DFT results

Ni7Ag in R-3m; SevenNet-l3i5 (machine-learned potential); bulk modulus 178 GPa
Fr2PtF5 in P4/mmm; r2SCAN (remark: doubtful: the k-mesh, or the interpolation on it, may be too coarse); reflectance at 589 nm 1.471 %; refractive index at 589 nm 0.791; extinction coefficient at 589 nm 0.060
Ni4PdCo2Ru in Pmmm; MACE-MPA-0 (machine-learned potential); lowest optical phonon at the zone centre (negative if imaginary) 117.9 cm⁻¹
FeMn in P4/nmm; BEEF-vdW; volume 11.3 Å³/atom
Ni3AgCu2 in P3m1; mBEEF (remark: doubtful: it includes the strain energy of another functional's geometry); energy of formation 0.15 eV/atom
Zn3Pt in I4/mmm; r2SCAN; energy of formation -0.44 eV/atom
SnF4 in C2/c; M11; theoretical smallest direct gap 11.35 eV
C8H8Fe2N8O4S2 in P-1, at 0.5 GPa; PET-OMat-S+D3(BJ) (machine-learned potential) (remark: doubtful: a label or description may not fit the structure that was computed); lowest optical phonon at the zone centre (negative if imaginary) 48.62 cm⁻¹
K4Cs2I5Br in Amm2; PET-OMat-S+D3(BJ) (machine-learned potential); volume 47.3 Å³/atom
Ag4Ni7 in C2/m; r2SCAN; mean distance from the Ni site to its 12 nearest neighbours 2.608 Å
Sc6AsN5 in P31m, +0.5% biaxial strain parallel to (0001); mBJ; theoretical smallest direct gap 2.411 eV
ZnHg2PbS4 in R3m; r2SCAN; theoretical smallest direct gap 0.779 eV
Ga2BeSiN4 in I-42m; HSE06; theoretical band gap 4.73 eV
La2SnO2 in I4/mmm; r2SCAN+SOC; volume 23.9 Å³/atom
Ga4B4As6BiSb in Pm; HSEsol; theoretical smallest direct gap 0.673 eV
SeO3 in Cmcm, at 2 GPa; rev-vdW-DF2 (remark: doubtful); hole mass (harmonic mean over directions) 2.409 m_e
Sn3Au2In2 in I4/mmm; mBEEF; density of states within about 0.2 eV of the Fermi level 0.391 states/eV per atom
α-O, pressure: 4.5 GPa; rVV10; largest spin moment on one atom 0.646 μB
Nb3WS7Te in Pm, +2.4% biaxial strain parallel to (001); LDA; theoretical band gap 0.00 eV
SnNiMn in F-43m; r2SCAN; elastic constant C12 71.83 GPa; elastic constant C44 45.11 GPa; largest spin moment on one atom 3.889 μB; Poisson's ratio (Hill average) 0.307; longitudinal speed of sound in a polycrystal 4.653 km/s; transverse speed of sound in a polycrystal 2.456 km/s
BiScBa2O6 in Fm-3m; WC; theoretical band gap 1.95 eV
ReOsO6, 2D form, in-plane εxx = εyy = +1.6%; r2SCAN+rVV10; net moment 0.15 μB/atom
ZrAl2BaO6 in R32, pressure: 3 GPa; SevenNet-l3i5 (machine-learned potential); volume 10.9 Å³/atom
Au3CuNi2Pt6Ir4 in P1; BEEF-vdW; density of states within about 0.4 eV of the Fermi level 1.246 states/eV per atom